DFT results

crystal, symmetry, case, method, remark, electron affinity [eV]
WSSe, R3m, "sheet, 1 layer", PBE+D3(BJ), doubtful, 3.98
indium(II) telluride, -, freestanding sheet, PBEsol, -, 3.79
(010)-oriented YIn2GaN4 surface, Cm, film thickness 8.9 Å, r²SCAN, -, 3.57
ordered W0.5Mo0.5Te2, -, freestanding sheet, PBEsol, -, 3.66
gallia, -, "(0001) slab, ~9 Å thick, outermost Ga replaced by Y", PBEsol, -, 1.05
(110)-oriented ordered Cd0.5Hg0.5Te surface, Pmc2_1, film thickness 8.0 Å, PBEsol, -, 4.10
ordered In0.5Ga0.5Se, Cm, "freestanding sheet, 2L", r2SCAN+rVV10, doubtful, 3.75
InSbSeTe2, R3m, "sheet, 2 layers", optB86b-vdW, doubtful, 5.32
(10-10)-oriented cinnabar-type mercuric selenide surface, -, film thickness 13.5 Å, r2SCAN+rVV10, -, 4.72
(10-10)-oriented cesium magnesium trichloride surface, P6_3/mmc, film thickness 12.5 Å, LDA, -, 0.75
digallium triselenide, -, "(010) slab, film thickness ~12 Å", PBEsol, -, 4.13
(11-20)-oriented GaAlO3 surface, R3c, film thickness 4.9 Å, PBE, -, 4.83